{"compound": "(001) AgCr5S8 surface", "space_group": "P21/m", "system": "top layer Ag, then 2 S, from the bulk band edges", "method": "r²SCAN", "ionization potential [eV]": 4.7}